Calculated properties

YCuSi [P4/nmm] by DFT-PBEsol → N(E) within ~0.4 eV of E_F 0.412 states/eV per atom
(010) Na2CN2 surface [C2/m], t_film = 19.8 Å by DFT (LDA) → E_vac − E_VBM 4.6 eV
(010) BaCaHgBi2 surface [Cmc21], t_film = 9.3 Å by MS-PBEl → E_vac − E_VBM 2.1 eV
CaMg2Pd9 [P4/mmm], lead on the magnesium site (Pb_Mg), 1 out of 4 by DFT-HSE06 → N(E) within ~0.4 eV of E_F 0.519 states/eV per atom
La2Pt3InGe4 [P-4m2], neutral lanthanum antisite on the platinum site (La_Pt) (4-fold site), 30-atom supercell, referenced to the pure elements by AM05 (remark: doubtful: it includes the strain energy of another functional's geometry) → ΔE_f 1.8 eV
(11-20) Co3Pt3Ni surface [R3m], t_film = 6.6 Å by DFT-r2SCAN → N(E) within ~0.2 eV of E_F 0.835 states/eV per atom, degree of spin polarisation around E_F -58.46 %, maximum local spin moment 2.248 μ_B
CrFe2GaC [P4/mmm], neutral iron antisite on the chromium site (Fe_Cr), 30-atom host supercell by DFT-HSE06 → N(E) within ~0.4 eV of E_F 0.326 states/eV per atom, degree of spin polarisation around E_F -15.08 %, total magnetization of the cell 45.21 μ_B, maximum local spin moment 2.603 μ_B
MnCo3Al4 [P4/mmm] by DFT-HSE06 → N(E) within ~0.2 eV of E_F 0.203 states/eV per atom, degree of spin polarisation around E_F -4.93 %, maximum local spin moment 3.291 μ_B
Ba8ZnGa2 [C2/m] by DFT-r2SCAN → Debye temperature derived from elastic moduli 128.2 K
Pt2Zn3Ge2 [P63/mmc], indium on the zinc site (In_Zn) (9-fold site), 1 out of 18 by r2SCAN+SOC → ΔE_sub 0.9 eV
Ta2VC2Si [I4mm] by DFT-HSE06 → N(E) within ~0.4 eV of E_F 0.286 states/eV per atom
Ba3Pd7Ag2 [C2/m] by DFT-HSE06 → N(E) within ~0.4 eV of E_F 0.171 states/eV per atom